Simulation summary

NHN* → N2* + H* on Pt(111)
functional: r2SCAN+rVV10//rev-vdW-DF2
remark: not checked against measurements
surface reaction energy ΔE, each adsorbate in its own cell: -1.05 eV

Si0.5Ge0.5(100) (2×1), H-capped on every dimer atom, with 3.3 nm⁻² of extra O added, recoil ejection of SiHO from the surface, kick along the outward normal to the group SiHO as a whole with ligands that it shared with its neighbours, which has 1 Si-Ge, 1 Si-O and 1 O-Si bonds to the surface and whose Si lies 1.36 Å below the highest atom, 1.22 nm² cell at 0 K
functional: PBEsol on r2SCAN geometries
remark: not checked against measurements
unrelaxed removal energy of neutral SiHO (all atoms fixed): 9.24 eV

pre-reaction complex of the gas-phase protolysis Hf(CH3O)(OH)3 + H2O → Hf(OH)4 + CH3OH, singlet
functional: PW6B95-D3(BJ)//ωB97X-D3(BJ)
remark: not checked against measurements
ΔH(298 K) relative to separated reactants: -44.4 kJ mol⁻¹

α-cristobalite SiO2(101) surface with 4.9 single silanol groups per nm², band of the C-N stretch of N bonded to C and Mo (mixed with the Mo-N stretch of N bonded to C and Mo; the higher in wavenumber of 2 such; one mode per cell) at the reacting site after the step O-H* + Mo(NtBu)2(NMe2)2 → O-Mo(NtBu)2(NMe2)* + HNMe2, 1.6 nm² cell
functional: PBEsol
remark: not checked against measurements; the product may have lower forms
IIR per cell (E ⊥ surface): 19 km/mol

hydroxylated monoclinic HfO2(-111), with 2.3 terminal OH and 2.3 bridging OH per nm², surface O atom (bonded to 2 Hf, and to Cu of the adsorbate; 0.7 Å below the adsorbate-free surface's top heavy atom) beside the adsorbed product of the step O-H* + Cu(hfac)(vtms) → O-Cu(vtms)* + Hhfac (vtms = vinyltrimethylsilane), coverage 0.76 per nm²
functional: r2SCAN ΔSCF on r2SCAN+rVV10 geometries
remark: its lab check passed, but had no case like this; the product may have lower forms; less sure, as electrons probably drifted into a level that the hole pulls down
O 1s BE (vs. E_vac of the adsorbate-free surface, one-point calibration to experiment): 534.87 eV
O 1s core-level shift with respect to the substrate line: -0.33 eV
relaxation contribution to the O 1s chemical shift with respect to the substrate peak: 0.02 eV

zinc-blende-type GaN alloyed with Be and Si at cation fractions of 4.17% and 4.17%, respectively, stress-free, one quasi-random Ga44Be2Si2N48 cell
functional: r2SCAN+rVV10
mean qB(Ga): 1.65 e
mean qB(Si): 3.14 e
mean qB(Be): 1.73 e
mean qB(N): -1.72 e

AlN(0001), with three F for every four top Al atoms, C atom (bonded to 3 H and Si, and to Al of the surface; one of 2 alike) of intact adsorbed SiMe3Cl, coverage 1.00 per nm²
functional: r2SCAN on r2SCAN+rVV10 geometries
remark: the slab has an unscreened polarization field; at best metastable, as a reacted form is lower; a bond of the surface opens
ground-state Bader charge of C: -1.09 e
Bader charge on C in the core-hole state, including the charge of the hole: -1.58 e
screening electrons gained by the adsorbate with the core hole (Bader count, which overstates charge transfer): 0.16

hexagonal Zr (zirconium) (space group P63/mmc), cleavage fracture on (10-10) planes, cut between atomic planes 1.87 Å apart
functional: r2SCAN
areal density of broken bonds: 35.9 per nm²
P-wave modulus perpendicular to the plane: 153 GPa

reaction Al(N(CH3)2)(dmap)* → Al(dmap)* + N(CH3)2* on Al-terminated NiAl(100), dmap: 1-dimethylamino-2-propoxide
functional: r2SCAN+rVV10//rev-vdW-DF2
remark: this method puts whole depositions too far uphill
surface reaction energy ΔE, each adsorbate in its own cell: -0.09 eV

vacant As site close to the coherent, pseudomorphic Al0.25Ga0.75As/GaAs(001) interface, 2.1 Å into the Al0.25Ga0.75As from interface 1, at a site bonded to 1 Al + 3 Ga
functional: HSE06
remark: one site in one model; not converged with the cell's size; this method missed its lab check
ε(-1/-3) − E_VBM, Al0.25Ga0.75As: 1.25 eV
trap depth below the Al0.25Ga0.75As conduction band edge, -1/-3 transition: 0.32 eV

aqueous-phase reaction of HF2⁻ with Si(SiH3)F2-SiH3 (Si cluster model) that breaks the Si-Si bond, no further explicit waters, etchant at 1 mol/L, associative path
functional: B3LYP-D4/C-PCM
remark: this method missed its lab check; with so few waters the barrier may be far off
Gibbs free energy increase at 25 °C between the two points that define the ωB97M-V barrier: 77.7 kJ mol⁻¹

tetragonal NbAl3 (niobium trialuminide) (space group I4/mmm), vacancy-mediated Os diffusion, on Al's site, paired with a vacancy of Al
functional: optB86b-vdW on r2SCAN geometries
remark: not checked against measurements
solute–vacancy binding energy (positive = attractive): 0.12 eV

thermal ALD of ZrAl3 on Al-terminated D0₂₃-ZrAl3(110) from ZrCl4, then AlCl3, then H2, doses: 10 Pa for 2 s then 100 Pa for 10 s then 100 Pa for 10 s, with 5 s purges
functional: a mean-field microkinetic model on r2SCAN+rVV10//rev-vdW-DF2 (worse than guessing on published processes)
remark: this model missed its lab check; no growth of ZrAl3; that may be false, as this functional puts deposition too far uphill
net Al deposition per ALD cycle at 400 °C: -0.31 atoms/nm²
net Zr deposition per ALD cycle at 400 °C: -0.10 atoms/nm²

amorphous InGaZnO4 (a-InGaZnO4), O atom (neighbours Ga at 1.86 Å (which has 3 O), Ga at 1.88 Å (5 O), Zn at 1.92 Å (5 O); 2.76 Å from the defect) at an O vacancy holding one H (charge -1; as H on metal; the missing O was bonded to 1 In, 2 Ga and 1 Zn; nearest metals Ga at 1.5 Å, Zn at 1.7 Å, In at 2.4 Å, Ga at 2.5 Å and Ga at 2.9 Å)
functional: r2SCAN ΔSCF
remark: not checked against measurements; a learned potential made the glass; it may ionize in a larger cell; metals trap two of the electrons, and in HSE06 such forms are almost never as stable as charge +1; without the cell's charged background, about 0.2 eV higher per unit of positive charge
ΔEB(O 1s) with respect to the pristine-film O average: -0.20 eV

Ru (ruthenium) (space group P63/mmc), ordered alloy with Ni substituting for 1 of 16 Ru atoms, neutral Ru15Ni cell of symmetry P-6m2
functional: PBEsol
lattice constant a_avg expressed for the parent unit cell: 2.682 Å
average lattice parameter c referred to the host unit cell: 4.230 Å

zircon-type hafnium silicate, complex of Si on the Hf site and a Ti-for-Hf substitution (Si_Hf–Ti_Hf), in its lowest form at each charge
functional: r2SCAN
remark: not checked against measurements
relaxation volume of the defect with charge -1, electron chemical potential at the VBM: -9.5 Å³
relaxation volume in charge state -1 with the Fermi level at the conduction band minimum: -13.5 Å³